formula & space group & case & functional & result \\
\hline
Na$_{2}$Co$_{3}$Cl$_{8}$ & R$\bar{3}$m & - & HSE06 & theoretical smallest direct band-gap energy E$_{g}$,dir 4.32 eV \\
Ba$_{2}$BrF$_{3}$ & P$\bar{3}$m1 & - & r2SCAN & energy separation between the two highest valence bands 0.00 eV \\
Mg$_{2}$NiSbO$_{6}$ & P2$_{1}$/m & - & r2SCAN+U & Sb quadrupolar coupling magnitude 186 MHz; maximum antimony nuclear quadrupole resonance (NQR) frequency 54.0 MHz \\
Rh$_{6}$CuGa$_{5}$ & Cmmm & - & r2SCAN & Im ε$_{inter}$ at ħω = 3 eV 13; Im ε$_{inter}$ at ħω = 5 eV 4.9 \\
Ca2AgZn7 & P-4m2 & - & r2SCAN & Im ε$_{inter}$ at ħω = 0.5 eV 83; Im ε$_{inter}$ at ħω = 0.75 eV 49; Im ε$_{inter}$ at ħω = 1 eV 25; Im ε$_{inter}$ at ħω = 1.25 eV 18; Im ε$_{inter}$ at ħω = 1.5 eV 20; Im ε$_{inter}$ at ħω = 2 eV 8.0 \\
HfFe4As2 & P42/mnm & - & r2SCAN & first-neighbor distance r(Fe–As) 2.38 Å; first-neighbor distance r(Hf–As) 2.85 Å \\
Tl$_{3}$Cd$_{2}$PaSe$_{6}$ & C2/m & - & r2SCAN+rVV10 & average Bader volume of Tl 29.6 Å³; average Bader volume of Cd 18.1 Å³; average Bader volume of Pa 20.0 Å³; average Bader volume of Se 30.6 Å³ \\
CuCmOS & P4/nmm & - & HSE06 & theoretical smallest direct band-gap energy E$_{g}$,dir 2.57 eV; theoretical E$_{gap}$ with SO coupling 2.54 eV \\
Pd$_{3}$Pt$_{3}$Au$_{2}$ & C2/m & - & r2SCAN & average Bader volume of Pd 14.5 Å³; average Bader volume of Pt 16.4 Å³; average Bader volume of Au 16.4 Å³ \\
TlScTe2 & R-3m & - & r2SCAN+rVV10 & energy separation between the two highest valence bands 0.93 eV \\
Na$_{3}$SbSe$_{3}$ & P2$_{1}$3 & 121Sb Mössbauer spectrum & r2SCAN+rVV10 & Sb Mössbauer isomer shift with respect to InSb -3.81 mm/s; Sb quadrupole coupling constant 8.67 mm/s; principal component of the electric field gradient at the antimony site -19.8 ×10²¹ V/m²; electric field gradient asymmetry η at the antimony nucleus 0.00 \\
LiYF4 & I41/a & - & r2SCAN & hole effective mass m$_{h}$* in the (001) plane 15 m_0; c-axis hole effective mass 7.7 m_0 \\